Calculated properties

formula & space group & functional & remark & heat of formation [eV per atom] \\
\hline
Cd$_2$Hg$_2$ZnSe$_5$ & Imm2 & LAK & doubtful: it includes the strain energy of another functional's geometry & -0.51 \\
PbHgS$_2$ & Pmc2$_1$ & hybrid DFT (HSE06) & - & -0.33 \\
TiTaWAl & Pmmm & DFT (PBEsol) & - & -0.12 \\
Ga$_2$As$_2$STe$_5$ & R3m & r²SCAN+rVV10 & - & -0.14 \\